Calculated properties

With r2SCAN, we obtain for BeCd₅Te₆ [P3m1] (+2.4% biaxial strain in the (11-20) plane, other dimensions held) a mean electron effective mass of 0.10 electron masses.

With HSE06, we obtain for Na2SeS [P63mc] (+1.6% biaxial strain in the (10-10) plane, other dimensions held) a mean electron effective mass of 0.42 electron masses.

Calculations on ordered Ba₀.₂₅Ca₀.₇₅O₃ [C2] with r2SCAN (remark: doubtful: two programs disagree under PBEsol) yield a mean electron effective mass of 2.67 electron masses.

Calculations on Cd2ZnHgTe4 [Pmm2] with r2SCAN yield a mean electron effective mass of 0.07 electron masses.